| formula | space group | method | remark | result |
|---|---|---|---|---|
| Sr2Pd2Si3Ge3 | C2 | PET-MAD-S 1.6 (machine-learned potential) | - | isotropic shear modulus μ (Hill approximation) 35.91 GPa; VRH Young's modulus 93.74 GPa; highest phonon frequency at q = 0 for the cell used in the calculation 320.6 1/cm; energy of mixing ΔE_mix (reference states: SrPdSi3 and SrPdGe3, both in space group I4mm) 5.508 meV atom⁻¹; Hill-averaged Poisson ratio 0.305; polycrystalline longitudinal sound velocity 4.675 km s⁻¹ |
| tetragonal NiAsO4 | I41md | PET-OMat-S (machine-learned potential) | doubtful: the cell is unstable against strain in DFT | isotropic shear modulus μ (Hill approximation) 92.05 GPa; VRH Young's modulus 229.1 GPa; c11 303.9 GPa; c12 -4.34 GPa; c13 106.3 GPa; c33 374.4 GPa |
| monoclinic BaAgSbSe3 | P21/m | PBEsol | - | isotropic shear modulus μ (Hill approximation) 20.90 GPa; VRH Young's modulus 53.33 GPa; Hill-averaged Poisson ratio 0.276; polycrystalline longitudinal sound velocity 3.312 km s⁻¹; transverse elastic wave velocity in the polycrystal 1.842 km s⁻¹; Debye temperature from elastic constants 203.3 K |
| monoclinic Sc3BiSe6 | P21/m | PET-OMat-S (machine-learned potential) | - | isotropic shear modulus μ (Hill approximation) 24.23 GPa; VRH Young's modulus 63.19 GPa; highest phonon frequency at q = 0 for the cell used in the calculation 260.4 1/cm; Hill-averaged Poisson ratio 0.304; polycrystalline longitudinal sound velocity 3.937 km s⁻¹; transverse elastic wave velocity in the polycrystal 2.090 km s⁻¹ |
| 3R-CuInO2 | - | r2SCAN | - | isotropic shear modulus μ (Hill approximation) 39.68 GPa; VRH Young's modulus 108.8 GPa; c11 190.2 GPa; c12 81.12 GPa; c13 109.7 GPa; c33 349.7 GPa |
| orthorhombic Ti6TaIn5 | Cmmm | PET-OMat-S (machine-learned potential) | - | isotropic shear modulus μ (Hill approximation) 34.35 GPa; VRH Young's modulus 92.45 GPa; Hill-averaged Poisson ratio 0.346 |
| Ca2ZrO4 | Pbam | MACE-MPA-0 (machine-learned potential) | - | isotropic shear modulus μ (Hill approximation) 63.00 GPa; VRH Young's modulus 161.0 GPa; Hill-averaged Poisson ratio 0.278; polycrystalline longitudinal sound velocity 7.095 km s⁻¹; transverse elastic wave velocity in the polycrystal 3.935 km s⁻¹; Debye temperature from elastic constants 545.0 K |
| triclinic RbLiH2BrCl3 | P1 | PBEsol | - | isotropic shear modulus μ (Hill approximation) 5.88 GPa; VRH Young's modulus 15.32 GPa; highest phonon frequency at q = 0 for the cell used in the calculation 1207 1/cm; energy of mixing ΔE_mix (reference states: RbLiH2Cl4 and RbLiH2Br4, both in space group I222) 0.776 meV atom⁻¹; Hill-averaged Poisson ratio 0.302; polycrystalline longitudinal sound velocity 2.887 km s⁻¹ |
| tetragonal NaLiBeGeSe4 | I-4 | MACE-MPA-0+D3(BJ) (machine-learned potential) | - | isotropic shear modulus μ (Hill approximation) 14.59 GPa; VRH Young's modulus 38.90 GPa; c11 79.10 GPa; c12 32.79 GPa; c13 34.47 GPa; c33 33.74 GPa |
| monoclinic AgSeF5 | Cc | r2SCAN | - | isotropic shear modulus μ (Hill approximation) 6.07 GPa; VRH Young's modulus 16.26 GPa; Hill-averaged Poisson ratio 0.340 |
| tetragonal Ca4GaP | P4/mmm | PET-OMat-S (machine-learned potential) | - | isotropic shear modulus μ (Hill approximation) 18.11 GPa; VRH Young's modulus 45.99 GPa; c11 52.42 GPa; c12 34.11 GPa; c13 13.62 GPa; c33 72.24 GPa |
| tetragonal CaIr2SiGe | I4mm | PET-OMat-S (machine-learned potential) | - | isotropic shear modulus μ (Hill approximation) 75.56 GPa; VRH Young's modulus 189.1 GPa; c11 250.4 GPa; c12 94.35 GPa; c13 69.59 GPa; c33 190.2 GPa |
| Fe4CoPdNi2 | I4mm | PET-OMat-S (machine-learned potential) | - | isotropic shear modulus μ (Hill approximation) 68.39 GPa; VRH Young's modulus 179.8 GPa; c11 192.6 GPa; c12 125.5 GPa; c13 148.7 GPa; c33 255.5 GPa |
| orthorhombic MgHg4SeTe4 | Imm2 | PBEsol | - | isotropic shear modulus μ (Hill approximation) 13.62 GPa; VRH Young's modulus 36.88 GPa; Hill-averaged Poisson ratio 0.354; polycrystalline longitudinal sound velocity 2.905 km s⁻¹; transverse elastic wave velocity in the polycrystal 1.379 km s⁻¹; Debye temperature from elastic constants 144.2 K |
| LaScCo2GeSi | Imm2 | MACE-MPA-0 (machine-learned potential) | doubtful: it relaxed to a cell whose proportions differ from the given one's by over 8% | isotropic shear modulus μ (Hill approximation) 38.93 GPa; VRH Young's modulus 99.32 GPa; highest phonon frequency at q = 0 for the cell used in the calculation 340.4 1/cm; energy of mixing ΔE_mix (reference states: La2Co2GeSi and Sc2Co2GeSi, both in space group P4mm) 37.44 meV atom⁻¹; Hill-averaged Poisson ratio 0.276; polycrystalline longitudinal sound velocity 4.546 km s⁻¹ |
| tetragonal Ba2SrCaO4 | P4/mmm | HSE06 | - | isotropic shear modulus μ (Hill approximation) 47.66 GPa; VRH Young's modulus 120.6 GPa; Hill-averaged Poisson ratio 0.265; polycrystalline longitudinal sound velocity 5.359 km s⁻¹; transverse elastic wave velocity in the polycrystal 3.030 km s⁻¹; Debye temperature from elastic constants 378.4 K |
| SrCaRuH6 | F-43m | r2SCAN | - | isotropic shear modulus μ (Hill approximation) 37.74 GPa; VRH Young's modulus 92.60 GPa; energy of mixing ΔE_mix (reference states: Sr2RuH6 and Ca2RuH6, both in space group Fm-3m) 11.57 meV atom⁻¹; Hill-averaged Poisson ratio 0.227; polycrystalline longitudinal sound velocity 5.276 km s⁻¹; transverse elastic wave velocity in the polycrystal 3.136 km s⁻¹ |
| hexagonal Au3Ag3Ga | P63/m | PET-OMat-S (machine-learned potential) | - | isotropic shear modulus μ (Hill approximation) 16.40 GPa; VRH Young's modulus 46.65 GPa; c11 126.3 GPa; c12 97.24 GPa; c13 81.78 GPa; c33 130.4 GPa |
| tetragonal Pd4Au4Ag | I4/mmm | PET-MAD-S 1.6 (machine-learned potential) | - | isotropic shear modulus μ (Hill approximation) 35.05 GPa; VRH Young's modulus 96.71 GPa; c11 197.5 GPa; c12 92.11 GPa; c13 116.2 GPa; c33 163.7 GPa |
| monoclinic CuTi2Si2 | C2/m | PET-OMat-S (machine-learned potential) | - | isotropic shear modulus μ (Hill approximation) 84.22 GPa; VRH Young's modulus 212.1 GPa; highest phonon frequency at q = 0 for the cell used in the calculation 448.4 1/cm; Hill-averaged Poisson ratio 0.259; polycrystalline longitudinal sound velocity 7.211 km s⁻¹; transverse elastic wave velocity in the polycrystal 4.111 km s⁻¹ |
| tetragonal AgCuAl2Te4 | I-42m | MACE-MPA-0 (machine-learned potential) | - | isotropic shear modulus μ (Hill approximation) 17.05 GPa; VRH Young's modulus 45.21 GPa; c11 55.69 GPa; c12 37.43 GPa; c13 35.41 GPa; c33 62.43 GPa |
| CuC2N3 | Cmcm | MACE-MPA-0+D3(BJ) (machine-learned potential) | - | isotropic shear modulus μ (Hill approximation) 13.35 GPa; VRH Young's modulus 35.23 GPa; Hill-averaged Poisson ratio 0.320 |
| trigonal CsK2At3 | P-3m1 | PET-MAD-S 1.6+D3(BJ) (machine-learned potential) | - | isotropic shear modulus μ (Hill approximation) 2.96 GPa; VRH Young's modulus 8.15 GPa; c11 14.66 GPa; c12 7.09 GPa; c13 10.32 GPa; c33 13.92 GPa |
| trigonal NaAgCdSe2 | P3m1 | PBEsol | - | isotropic shear modulus μ (Hill approximation) 12.89 GPa; VRH Young's modulus 34.35 GPa; c11 65.52 GPa; c12 33.38 GPa; c13 19.14 GPa; c33 43.98 GPa |